Calculated properties

r2SCAN+rVV10 run on tetragonal AlInZnSe4 (I-4) finished: average volume per atom = 25.5 Å^3/atom